{"formula": "Zn3SSeTe", "sg": "Cm", "xc": "SevenNet-0 (machine-learned potential)", "remark": "without LO-TO splitting", "highest phonon wavenumber at q = 0 (without LO–TO splitting) [1/cm]": 242}
{"formula": "LaRh2B2C", "sg": "I4/mmm", "case": "with the lattice vectors of LaRh2B2N", "xc": "r2SCAN", "electronic DOS in a window of about ±0.2 eV centered on the Fermi energy [states/eV per atom]": 0.336}
{"formula": "TiLi2", "sg": "P6/mmm", "xc": "MACE-MPA-0 (machine-learned potential)", "ΔHf [eV per atom]": 0.39}
{"formula": "RhNiCuGa", "sg": "F-43m", "xc": "HSE06", "calculated bandgap energy [eV]": 0.00}
{"formula": "MgGeP2", "sg": "P-4m2", "case": "ε = -1.5% along [100], all other strain components zero", "xc": "PBEsol", "remark": "doubtful: the gap is so narrow that the bands may be crossed or inverted", "calculated bandgap energy [eV]": 0.09, "experiment": "unstrained MgGeP2 (sphalerite, F-43m): band gap = 2.0 eV"}
{"formula": "K3TaSeTe3", "sg": "R3m", "case": "+1.6% strain applied along the [1-100] axis", "xc": "HSE06", "minimum optical phonon frequency ω_min at the Γ point (imaginary modes negative) [1/cm]": 43.09}
{"formula": "WMo3Te8", "sg": "Imm2", "case": "(010) biaxial strain, ε = +1.5%", "xc": "rVV10", "E_strained − E_unstrained [meV/atom]": 4.959, "average of the two in-plane principal stresses (tension taken as positive) [GPa]": 1.952}
{"formula": "MnReRh4Al6", "sg": "I4/mmm", "xc": "PBEsol+SOC", "remark": "doubtful: it includes the strain energy of another functional's geometry", "energy of mixing ΔE_mix (reference states: MnRh2Al3 and ReRh2Al3, both in space group P4/mmm) [meV/atom]": -18.29}
{"formula": "In2SbP", "sg": "P-4m2", "xc": "PET-MAD-S 1.6+D3(BJ) (machine-learned potential)", "elastic constant C44 [GPa]": 32.19, "Poisson's ratio νH in the Hill approximation": 0.306, "calculated Vickers hardness (empirical relation) [GPa]": 3.653, "isotropic aggregate VP [km/s]": 4.018, "transverse wave speed cT in a polycrystalline solid [km/s]": 2.124, "Debye temperature from elastic constants [K]": 228.5}
{"formula": "RhZnSn", "sg": "F-43m", "case": "with the lattice vectors of AgZnSn", "xc": "rev-vdW-DF2", "electronic DOS in a window of about ±0.2 eV centered on the Fermi energy [states/eV per atom]": 0.592, "average Fermi velocity [10⁵ m/s]": 7.225}
{"formula": "MgRhZnGa", "sg": "F-43m", "xc": "PET-OMAD-S (machine-learned potential)", "ΔHf [eV per atom]": -0.33}
{"formula": "HfNb", "sg": "P21/m", "xc": "HSEsol", "minimum optical phonon frequency ω_min at the Γ point (imaginary modes negative) [1/cm]": 45.64}
{"formula": "HfNbO4", "sg": "I41md", "xc": "PET-OMat-S (machine-learned potential)", "remark": "without LO-TO splitting", "highest phonon wavenumber at q = 0 (without LO–TO splitting) [1/cm]": 714}
{"formula": "LuNbO4", "sg": "P4/nbm", "xc": "SevenNet-l3i5 (machine-learned potential)", "average volume per atom [A^3/atom]": 11.9}
{"formula": "Hg4SnGe3S4", "sg": "P3m1", "xc": "PBEsol", "average volume per atom [A^3/atom]": 22.9}
{"formula": "FeAu", "sg": "P4/nmm", "xc": "HSE06", "remark": "without LO-TO splitting", "highest phonon wavenumber at q = 0 (without LO–TO splitting) [1/cm]": 240}